Simulation summary

At the HSE06 on r2SCAN geometries level, an In atom (bonded to 6 O; 3.61 Å from the defect) at an O vacancy (charge 0; the missing O was bonded to 2 In, 1 Ga and 1 Zn; nearest metals Ga at 1.6 Å, In at 1.9 Å, Zn at 2.0 Å, In at 2.3 Å and In at 3.6 Å) in amorphous InGaZnO4 (cooled at 270 K/ps) (remark: such values missed their lab check, which had only other elements; a learned potential made the glass) shows a ¹¹⁵In quadrupolar coupling constant C_Q of 113 MHz.